[MACE-MPA-0 (machine-learned potential)] TiPdGe (space group P31m), Ru substituting for Ti, 1 in 9: substitution energy = 1.31 eV
[DFT (r2SCAN)] K2CaCdSb2 (space group P-4m2), point defect In_Cd, on 1 of 4 sublattice sites: substitution energy = 0.59 eV
[DFT (PBEsol)] RhNi3Al4 (space group P4/mmm), point defect Cu_Ni (site 1 of 2), on 1 of 12 sublattice sites: substitution energy = 0.85 eV
[DFT (r2SCAN)] ordered Ge0.125Si0.875 (space group R3m), point defect Sb_Si (site 12 of 14), on 1 of 42 sublattice sites: substitution energy = 1.16 eV